Calculated properties

| Compound | Space group | System | Functional | Remark | Result |
|---|---|---|---|---|---|
| GaN (gallium nitride) | - | Au interstitial, charge +2, spin 1/2, about Cs symmetry, nucleus: Ga with 4 N at 1.95 to 1.98 Å, 2.75 Å from the atom with the most spin | PBEsol on HSE06 geometries | the sign means little, as η is near 1 | e²qQ/h for ⁶⁹Ga 8.70 MHz |
| beta-Ga2O3 | C2/m | Be-Li pair (Be_{Ga}–Li_{Ga}), charge -2, spin 1/2, on the Ga site with 4 O at a mean 1.84 Å and the Ga site with 6 O at a mean 2.00 Å, about C1 symmetry, nucleus: Ga with 4 O at 1.82 to 1.88 Å, 1.88 Å from the atom with the most spin | r²SCAN on HSE06 geometries | - | e²qQ/h for ⁶⁹Ga 24.0 MHz; net spin within the atom's Voronoi cell -0.008 electrons |